ScNb5Mo6 (Immm, No. 71) | DFT-r2SCAN | imaginary dielectric function ε2 (interband only) at 0.5 eV: 163 | imaginary dielectric function ε2 (interband only) at 0.75 eV: 70 | imaginary dielectric function ε2 (interband only) at 1 eV: 42 | imaginary dielectric function ε2 (interband only) at 1.25 eV: 31 | imaginary dielectric function ε2 (interband only) at 1.5 eV: 20 | imaginary dielectric function ε2 (interband only) at 2 eV: 19
La2IrAgZn4 (Amm2, No. 38) | DFT-r2SCAN | imaginary dielectric function ε2 (interband only) at 3 eV: 12 | imaginary dielectric function ε2 (interband only) at 5 eV: 6.4